{"formula": "Si-I", "case": "N at an interstitial site adjacent to C at an interstitial site, charge 0, spin 1/2, about Cs symmetry, nucleus: Si with 1 C at 1.79 Å and 3 Si at 2.33 to 2.39 Å, 1.79 Å from the atom with the most spin", "xc": "r²SCAN on HSE06 geometries", "remark": "the isotropic part lacks core polarization", "isotropic hyperfine constant a(²⁹Si) [MHz]": 28.3, "²⁹Si anisotropic hyperfine parameter b (with A∥ = a + 2b) [MHz]": 1.15}